According to r²SCAN, Be3IrMn2 (P63/mmc, no. 194) has a density of 8.12 g/cm³, a cohesive energy of 4.54 eV/atom and a states at Fermi level of 0.335 per eV per atom. At the r²SCAN level, B2Mo2Ta (P4/mbm, no. 127) shows a density of 11.13 g/cm³, an energy above competing phases of 97 meV/atom, a cohesive energy of 6.82 eV/atom and a states at Fermi level of 0.48 per eV per atom. According to GGA-PBE, PtSbU (Imm2, no. 44) has a density of 13.44 g/cm³, an energy above competing phases of 104 meV/atom, a cohesive energy of 5.34 eV/atom and a states at Fermi level of 1.63 per eV per atom. At the r²SCAN level, Cs2F6FeK (Fm-3m, no. 225) shows a density of 4.27 g/cm³, an energy above competing phases of -46 meV/atom and a cohesive energy of 4.18 eV/atom. According to r²SCAN, Co2Ge2Sr (I4/mmm, no. 139) has a density of 6.68 g/cm³ and a states at Fermi level of 0.33 per eV per atom. According to r²SCAN, Co9Ni8Th2 (C2/m, no. 12) has a density of 10.02 g/cm³, an energy above competing phases of 41 meV/atom, a cohesive energy of 4.98 eV/atom and a states at Fermi level of 0.81 per eV per atom. According to r²SCAN, Ba6Ni5O15 (R32) has a density of 6.22 g/cm³, an energy above competing phases of 11 meV/atom and a cohesive energy of 5.03 eV/atom. At the GGA-PBE level, Rh2Ga2Ge (P-4c2) shows a density of 8.78 g/cm³, an energy above competing phases of 12 meV/atom, a cohesive energy of 4.62 eV/atom and a states at Fermi level of 0.17 per eV per atom. At the GGA-PBE level, ReV3 (Pm-3n, no. 223) shows a density of 10.11 g/cm³, an energy above competing phases of 85 meV/atom, a cohesive energy of 6.18 eV/atom and a states at Fermi level of 1.03 per eV per atom. According to r²SCAN, corundum-type O3V2 has a density of 5.02 g/cm³, an energy above competing phases of -38 meV/atom, a cohesive energy of 6.23 eV/atom and a states at Fermi level of 0.45 per eV per atom. When it is measured, the density is 4.98 g/cm³ and the cohesive energy is 6.21 eV per atom (heats of formation). According to r²SCAN, L12 Fe3Ge has a density of 8.11 g/cm³, an energy above competing phases of -17 meV/atom, a cohesive energy of 4.54 eV/atom and a states at Fermi level of 0.35 per eV per atom. According to GGA-PBE, V5B4S4 (P2/m) has a density of 4.71 g/cm³, an energy above competing phases of 46 meV/atom, a cohesive energy of 5.79 eV/atom and a states at Fermi level of 0.42 per eV per atom. According to r2SCAN+U+rVV10, F4V (Pmna, no. 53) has a density of 3.48 g/cm³ and an energy above competing phases of 10 meV/atom. Experimentally, F4V (hexagonal) has a density of 3150 kg/m³. At the r²SCAN level, Ni2Si (I4/mmm, no. 139) shows a density of 7.59 g/cm³, an energy above competing phases of 119 meV/atom, a cohesive energy of 5.07 eV/atom and a states at Fermi level of 0.42 per eV per atom. Experiment gives Ni2Si (Pnma) a density of 7.21 g/cm³ (290 K). At the r²SCAN level, CuFeSb (P4/nmm, no. 129) shows a density of 8.37 g/cm³, an energy above competing phases of 45 meV/atom, a cohesive energy of 3.66 eV/atom and a states at Fermi level of 0.38 per eV per atom. According to r2SCAN+U, Co2TeO6 (P42/mnm) has a density of 6.57 g/cm³ and an energy above competing phases of 1 meV/atom.